Calculated properties

We ran PBEsol on AgSb (space group P3m1) and found that its Drude ħω_p (rms average over x, y and z) is 7.154 eV, its ab-plane unscreened plasma frequency is 7.944 eV, its ħω_p,c is 5.229 eV, its orientation-averaged ρλ product is 11.00 10⁻¹⁶ Ω m², its in-plane ρλ product is 9.326 10⁻¹⁶ Ω m² and its out-of-plane (c-axis) ρλ product is 17.15 10⁻¹⁶ Ω m².

When B2 CuPd is calculated with r²SCAN, the Drude ħω_p (rms average over x, y and z) is 5.964 eV, the orientation-averaged ρλ product is 9.902 10⁻¹⁶ Ω m² and the Poisson's ratio νH in the Hill approximation is 0.372.

When B2 SrCd (+3.38% shear, axes [001] and [110]) is calculated with r²SCAN (remark: doubtful: the differences between the cells may be largely numerical noise or rounding), the Drude ħω_p (rms average over x, y and z) is 5.134 eV and the orientation-averaged ρλ product is 14.21 10⁻¹⁶ Ω m².

When Ru2Al3 (space group I4/mmm) is calculated with PBEsol, the Drude ħω_p (rms average over x, y and z) is 4.311 eV, the ab-plane unscreened plasma frequency is 4.844 eV, the ħω_p,c is 2.970 eV, the orientation-averaged ρλ product is 16.75 10⁻¹⁶ Ω m², the in-plane ρλ product is 13.61 10⁻¹⁶ Ω m² and the out-of-plane (c-axis) ρλ product is 31.04 10⁻¹⁶ Ω m².

We ran r²SCAN on kotulskite (PdTe) (space group P63/mmc) (remark: doubtful) and found that its Drude ħω_p (rms average over x, y and z) is 5.625 eV and its ab-plane unscreened plasma frequency is 5.094 eV.

When Ag₂Ga₃ (space group P3̄m1) is calculated with PBEsol, the Drude ħω_p (rms average over x, y and z) is 7.835 eV, the ab-plane unscreened plasma frequency is 7.651 eV, the ħω_p,c is 8.192 eV, the orientation-averaged ρλ product is 9.101 10⁻¹⁶ Ω m², the in-plane ρλ product is 9.604 10⁻¹⁶ Ω m² and the out-of-plane (c-axis) ρλ product is 8.238 10⁻¹⁶ Ω m².

When AlGaNAs (space group Pmm2) is calculated with PBEsol (remark: doubtful), the Drude ħω_p (rms average over x, y and z) is 2.683 eV.

When V₂CN (space group P3m1) (with the lattice vectors of Nb₂CN) is calculated with r²SCAN (remark: doubtful), the Drude ħω_p (rms average over x, y and z) is 1.965 eV, the ab-plane unscreened plasma frequency is 2.161 eV, the ħω_p,c is 1.498 eV, the orientation-averaged ρλ product is 26.44 10⁻¹⁶ Ω m², the in-plane ρλ product is 24.04 10⁻¹⁶ Ω m² and the out-of-plane (c-axis) ρλ product is 33.05 10⁻¹⁶ Ω m².